Simulation summary

We ran MACE-MPA-0 (machine-learned potential) on CdMnSe₂ [R-3m] (-1.2% (0001) biaxial strain) and found that its strain-induced change in total energy is 1.963 meV/atom and its average in-plane normal stress (+ tensile, − compressive) is -1.186 GPa.

When ScCu₂AlO₄ [C2/m] (+0.5% (001) biaxial strain) is calculated with PBEsol, the strain-induced change in total energy is 0.473 meV/atom and the average in-plane normal stress (+ tensile, − compressive) is 1.592 GPa.

We ran r2SCAN on BaSrTi2O6 [Fm-3m] (-1% uniaxial strain along [110]) and found that its strain-induced change in total energy is 1.297 meV/atom and its tension-positive uniaxial stress is -3.076 GPa.

When GaAlP₂ [R3m] ([1-100] axis strained uniaxially by -1.5%) is calculated with GFN1-xTB (tight binding), the strain-induced change in total energy is 1.579 meV/atom and the tension-positive uniaxial stress is -1.548 GPa.